Calculated properties

| compound | theory | vertical position of Co above the clean surface's outermost atoms [Å] | Co displacement from the ideal lattice site [Å] | r(Co–nearest Ru) [Å] | Bader charge of the cobalt atom [e] | change in the slab's magnetic moment [μB] | maximum displacement of the host atoms [Å] |
|---|---|---|---|---|---|---|---|
| Co_Ru in the outermost atomic layer of Ru(0001) | rev-vdW-DF2 | -0.06 | 0.06 | 2.53 | 0.09 | 1.6 | 0.02 |